First-principles data

transition-state theory on ωB97M(2)//ωB97M-V run on gas-phase reaction Rh(thd)(CO)2 + H2 → RhH(CO)2 + Hthd, thd: 2,2,6,6-tetramethyl-3,5-heptanedionato (remark: not checked against measurements; the saddle lies below the separated products; oxidative addition wasn't searched) finished: log10 of the reaction frequency per molecule (s⁻¹) in 100 Pa of co-reactant at 200 °C = -9.4, log10 of the reaction frequency per molecule (s⁻¹) in 100 Pa of co-reactant at 300 °C = -7.0, log10 of the reaction frequency per molecule (s⁻¹) in 100 Pa of co-reactant at 400 °C = -5.3
transition-state theory on PBE0-D3(BJ) run on the gas-phase reaction SiMe3(NMe2) + H2O → SiMe2(NMe2)(OH) + CH4 (remark: not checked against measurements; the barrier from the reactants' complex may be much higher) finished: log10 of the reaction frequency per molecule (s⁻¹) in 100 Pa of co-reactant at 200 °C = -18.1, log10 of the reaction frequency per molecule (s⁻¹) in 100 Pa of co-reactant at 300 °C = -14.7, log10 of the reaction frequency per molecule (s⁻¹) in 100 Pa of co-reactant at 400 °C = -12.2